Al2Si7As2 (R3m) by Boltzmann transport in two models of scattering (r²SCAN's bands fitted to HSE06's, with spin-orbit coupling) => two-signed Seebeck coefficient at 300 K 199 μV/K
ordered Sn0.75Ge0.25 (I-42d), temperature: 300, bands: hse06, doping: 20 by Boltzmann transport in two models of scattering (r²SCAN's bands fitted to HSE06's, with spin-orbit coupling) => two-signed Seebeck coefficient at 300 K -77 μV/K
BiY2O2 (Cmce), temperature: 300, bands: hse06, doping: 20 by Boltzmann transport in two models of scattering (r²SCAN's bands fitted to HSE06's, with spin-orbit coupling) => two-signed Seebeck coefficient at 300 K -9 μV/K
SrSnBi2 (I-42d), temperature: 300, bands: hse06, doping: 20 by Boltzmann transport in two models of scattering (r²SCAN's bands fitted to HSE06's, with spin-orbit coupling) => two-signed Seebeck coefficient at 300 K 0.0 μV/K